Computed values

* adsorbed Co monomer on a pseudomorphic Pd double layer on Mo(110): r2SCAN+rVV10 (remark: probably depends on the cell's size; the added element's arrangement is assumed) shortest interatomic distance to Pd at the top of the lowest hopping barrier 2.33 Å, adatom height at the transition state of the easiest hop, relative to the clean surface's outermost atom 1.66 Å, Bader charge at the transition state of the lowest-barrier hop 0.53 e, size of the adatom's Hirshfeld spin moment at the activated state of the easiest hop 2.52 μB
* single Co adatom on Pd(1 ML, pseudomorphic)/Cu(100): r2SCAN+rVV10 (remark: the adatom is partly embedded, or the surface buckles under it; the added element's arrangement is assumed) nearest-neighbor Pd distance at the lowest-energy site 2.46 Å, height above the topmost atom of the clean surface at the most stable adsorption site 1.56 Å, atoms-in-molecules (AIM) charge at the lowest-energy site 0.51 e, size of the adatom's Hirshfeld spin moment at its lowest-energy binding site 2.49 μB